Computed values

Task: estimate the SG4 result for Ba3Nb2TiO9 in P-3m1, #164.
Answer: D(E) averaged from about 0.4 eV below to about 0.4 eV above EF 0.230 states/eV per atom

Q: What does r2SCAN+SOC give for TiMo3 in Fm-3m, #225?
A: The D(E) averaged from about 0.4 eV below to about 0.4 eV above EF is 0.792 states/eV per atom.

Q: What does r2SCAN+SOC give for LaSnBi2 in P4/mmm, #123?
A: The D(E) averaged from about 0.4 eV below to about 0.4 eV above EF is 0.628 states/eV per atom.

Task: estimate the PBEsol result for Ca2Cu4GeAs3 in C222.
Answer: D(E) averaged from about 0.4 eV below to about 0.4 eV above EF 0.274 states/eV per atom

Task: estimate the HSE06 result for Li substituting for Zn in YHfZn2 in P4/mmm, #123 (1/16 substitution).
Answer: D(E) averaged from about 0.4 eV below to about 0.4 eV above EF 0.517 states/eV per atom

Task: estimate the BEEF-vdW result for a neutral Ag vacancy (next to 2 Ag, 5 Al and 5 Zn) in Ag3Zn4Al4 in P-1 (33-atom cell).
Answer: D(E) averaged from about 0.4 eV below to about 0.4 eV above EF 0.318 states/eV per atom

Q: What does HSE12s give for K substituting for La (next to 1 Ca, 3 La and 12 Pt) in CaLa3Pt8 in Cm, #8 (1/9 substitution)?
A: The D(E) averaged from about 0.4 eV below to about 0.4 eV above EF is 0.462 states/eV per atom.

Q: What does PBEsol give for As substituting for C (site 1 of 4) in SnSi5C4Ge2 in Pmm2, #25 (1/16 substitution)?
A: The D(E) averaged from about 0.4 eV below to about 0.4 eV above EF is 0.152 states/eV per atom.